{"compound": "monoclinic P₂Te₂O₉", "space_group": "Cc", "method": "a photodiode's simulation (drift-diffusion, with HSE06's gap and AMSET on r2SCAN's bands)", "photodiode f_3dB [GHz]": 0.22, "bandwidth × quantum efficiency [GHz]": 0.14, "photocurrent density at saturation [A/cm²]": 113.1, "quantum efficiency η at λ = 248 nm [%]": 66}
{"compound": "α-La₂S₃", "system": "wavelength: 670, thickness: 2000, diameter: 20, bias: 3, gap: HSE06, bands: semilocal, electron mobility: 30", "method": "a photodiode's simulation (drift-diffusion from r2SCAN and HSE06, with an input set by hand)", "remark": "with an input set by hand", "photodiode f_3dB [GHz]": 0.98, "quantum efficiency η at λ = 670 nm [%]": 3, "bandwidth × quantum efficiency [GHz]": 0.03, "photocurrent density at saturation [A/cm²]": 285.2}
{"compound": "TeS2", "space_group": "R-3m", "method": "a photodiode's simulation (drift-diffusion, with HSE06's gap and AMSET on r2SCAN's bands)", "photodiode f_3dB [GHz]": 8.65, "bandwidth × quantum efficiency [GHz]": 8.65, "photocurrent density at saturation [A/cm²]": 9526.4}
{"compound": "rhombohedral ordered Mg₀.₅Hg₀.₅Te", "space_group": "R3m", "system": "wavelength: 355, thickness: 2000, diameter: 80, bias: 5, gap: HSE06, bands: hse06", "method": "a photodiode's simulation (drift-diffusion, with HSE06's gap and carriers and r2SCAN's spectrum)", "photodiode f_3dB [GHz]": 8.79, "quantum efficiency η at λ = 355 nm [%]": 100, "bandwidth × quantum efficiency [GHz]": 8.79, "photocurrent density at saturation [A/cm²]": 771.4}
{"compound": "orthorhombic MgB₂C₂", "space_group": "Pnnm", "method": "a photodiode's simulation (drift-diffusion, with HSE06's gap and AMSET on r2SCAN's bands)", "remark": "for evenly absorbed light, since the calculation absorbs none", "photodiode f_3dB [GHz]": 5.88, "photocurrent density at saturation [A/cm²]": 1291.1}
{"compound": "orthorhombic Al₂Se₂S", "space_group": "Imm2", "method": "a photodiode's simulation (drift-diffusion, with HSE06's gap and AMSET on r2SCAN's bands)", "photodiode f_3dB [GHz]": 5.57, "bandwidth × quantum efficiency [GHz]": 5.57, "photocurrent density at saturation [A/cm²]": 281.3, "quantum efficiency η at λ = 193 nm [%]": 100}
{"compound": "rhombohedral MgSb₂Te₄", "space_group": "R3̄m", "method": "a photodiode's simulation (drift-diffusion, with HSE06's gap and carriers and r2SCAN+rVV10's spectrum)", "photodiode f_3dB [GHz]": 7.71, "bandwidth × quantum efficiency [GHz]": 7.71, "photocurrent density at saturation [A/cm²]": 2369.7, "quantum efficiency η at λ = 850 nm [%]": 100}
{"compound": "B3 BeTe", "method": "a photodiode's simulation (drift-diffusion, with HSE06's gap and carriers and r2SCAN+rVV10's spectrum)", "remark": "for evenly absorbed light, since the calculation absorbs none", "photodiode f_3dB [GHz]": 88.35, "photocurrent density at saturation [A/cm²]": 35959.9}
{"compound": "orthorhombic GeO₂", "space_group": "Fdd2", "system": "wavelength: 160, thickness: 2000, diameter: 50, bias: 3, gap: HSE06, bands: semilocal", "method": "a photodiode's simulation (drift-diffusion, with HSE06's gap and AMSET on r2SCAN's bands)", "photodiode f_3dB [GHz]": 4.28, "quantum efficiency η at λ = 160 nm [%]": 100, "bandwidth × quantum efficiency [GHz]": 4.28, "photocurrent density at saturation [A/cm²]": 160.1}
{"compound": "orthorhombic PtRaS₂", "space_group": "Cmcm", "method": "a photodiode's simulation (drift-diffusion, with HSE06's gap and AMSET on r2SCAN+U's bands)", "photodiode f_3dB [GHz]": 3.55, "bandwidth × quantum efficiency [GHz]": 3.15, "photocurrent density at saturation [A/cm²]": 1565.5}
{"compound": "monoclinic AsS₂", "space_group": "P2₁", "method": "a photodiode's simulation (drift-diffusion, with HSE06's gap and AMSET on r2SCAN's bands)", "remark": "for evenly absorbed light, since the calculation absorbs none", "photodiode f_3dB [GHz]": 8.99, "photocurrent density at saturation [A/cm²]": 2632.5}
{"compound": "CsBeSbSe3", "space_group": "Cmc21", "method": "a photodiode's simulation (drift-diffusion, with HSE06's gap and carriers and r2SCAN+rVV10's spectrum)", "photodiode f_3dB [GHz]": 7.45, "bandwidth × quantum efficiency [GHz]": 7.43, "photocurrent density at saturation [A/cm²]": 2821.8, "quantum efficiency η at λ = 940 nm [%]": 100}
{"compound": "monoclinic GaLaSe₂", "space_group": "Pm", "method": "a photodiode's simulation (drift-diffusion, with HSE06's gap and AMSET on r2SCAN's bands)", "photodiode f_3dB [GHz]": 10.17, "bandwidth × quantum efficiency [GHz]": 10.17, "photocurrent density at saturation [A/cm²]": 1089.9}
{"compound": "perovskite CeSrO₃", "method": "a photodiode's simulation (drift-diffusion, with HSE06's gap and AMSET on r2SCAN's bands)", "photodiode f_3dB [GHz]": 0.73, "bandwidth × quantum efficiency [GHz]": 0.73, "photocurrent density at saturation [A/cm²]": 200.5, "quantum efficiency η at λ = 193 nm [%]": 100}
{"compound": "BiSbS3", "space_group": "Pnma", "system": "wavelength: 520, thickness: 2000, diameter: 20, bias: 3, gap: HSE06, bands: semilocal", "method": "a photodiode's simulation (drift-diffusion, with HSE06's gap and AMSET on r2SCAN's bands)", "photodiode f_3dB [GHz]": 1.92, "quantum efficiency η at λ = 520 nm [%]": 100, "bandwidth × quantum efficiency [GHz]": 1.92, "photocurrent density at saturation [A/cm²]": 582.6}
{"compound": "orthorhombic InS", "system": "wavelength: 405, thickness: 500, diameter: 20, bias: 1.2, gap: G0W0, bands: semilocal", "method": "a photodiode's simulation (drift-diffusion, with G0W0's gap and AMSET on r2SCAN's bands)", "photodiode f_3dB [GHz]": 26.37, "quantum efficiency η at λ = 405 nm [%]": 100, "bandwidth × quantum efficiency [GHz]": 26.37, "photocurrent density at saturation [A/cm²]": 4997.7}